Computed values

* diamond cubic elemental silicon (Fd-3m), interstitial Zr (Zr(i)), charge +2, spin 1, about C3v symmetry, nucleus: Si with 4 Si at 2.32 to 2.46 Å and 1 Zr at 2.57 Å, 2.57 Å from the atom with the most spin: PBEsol on HSE06 geometries ∫(ρ↑ − ρ↓) dV over the atom's Voronoi cell 0.065 electrons